DFT results

Si: silicon with 2 Al and 1 P added, and 4 Si removed, in charge state −2, structure 1ee4a6 by DFT (r2SCAN) => energy from the start -0.62 eV
MgO: MgO with 1 B, 1 C and 1 H added, and 1 O removed, in charge state +2, structure 86f74a by DFT (r2SCAN) => energy from the start -2.18 eV